Simulation summary

Crystal  Space group  Case  experiment  Theory  Remark  Result
trigonal In3NP2  No. 156  (11-20)-oriented surface, 3.9 Å thick film  -  DFT-LDA  -  computed direct gap Eg,dir 1.595 eV
alpha-quartz BeF2  -  (0001)-oriented surface, 7.0 Å thick film  -  GGA-PBEsol  -  computed band-gap energy 7.03 eV
B11 TiAg  No. 129  (100)-oriented surface, 4.3 Å thick film  -  r2SCAN meta-GGA  doubtful: it includes the strain energy of another functional's geometry  E_surf 1.84 J/m2
GeSb2Se2Te2  -  neutral V_Ge defect in a sheet, 28-site supercell  -  HSE06@PBE  -  computed largest eigenvalue gap in the neighborhood of the Fermi level 0.932 eV; computed E_LUMO − E_HOMO 0.932 eV
tetragonal ordered CdS0.6Te0.4  No. 119  -  -  GGA-PBE  -  GH 15.15 GPa; Hill Young's modulus EH 40.88 GPa; C11 72.16 GPa; C12 26.94 GPa; C13 38.98 GPa
rhombohedral Y2Ni2BiSb  No. 160  (11-20)-oriented surface, 4.5 Å thick film  -  GGA-PBE  -  ionization potential 3.48 eV
rhombohedral ordered Sn0.375Ge0.625  No. 146  Al_Ge defect (next to 4 Ge), substituted fraction x = 1/20  -  GGA-PBE  -  density of states within about 0.4 eV of the Fermi energy 0.363 states/eV per atom
trigonal InGa2Al3N6  No. 156  neutral V_N defect (site 4 of 6), pure-element reservoirs, 36-atom supercell  -  PET-OMat-S (machine-learned potential)  -  formation energy 2.45 eV
orthorhombic ReP3  No. 62  (001)-oriented surface, 12.9 Å thick film  -  GGA-PBE  -  work function φ 4.81 eV
hexagonal ordered Cd0.5Zn0.5S  No. 186  -  -  Stillinger-Weber (force field)  -  cell volume per atom 22.2 Å³ per atom
cubic PbZr3O4F6  No. 225  -  -  GGA-PBEsol  -  harmonic mean of the directional hole effective masses 0.836 m0
monoclinic ZrSnS4  No. 10  free-standing 2D crystal, 2 ML  -  LDA (VWN)  doubtful: the gap is so narrow that the bands may be crossed or inverted  computed band-gap energy 0.06 eV
cubic W  No. 229  (111)-oriented surface, 5.5 Å thick film  W (bcc, Im-3m): mean surface energy 2.8 J/m²  DFT-LDA  doubtful: it includes the strain energy of another functional's geometry  E_surf 3.92 J/m2
NbWSe3Te  P3m1  -  -  rVV10  doubtful: the average over energy may be far from the value at the Fermi level itself, and can even change the other way  density of states within about 0.4 eV of the Fermi energy 0.471 states/eV per atom
trigonal In2GaSb3  No. 156  -  -  SevenNet-0 (machine-learned potential)  -  heat of formation -0.12 eV atom⁻¹
NiAgIn3  P3m1  (11-20) surface, 7.0 Å film  -  GGA-PBEsol  -  density of states within about 0.2 eV of the Fermi energy 0.482 states/eV per atom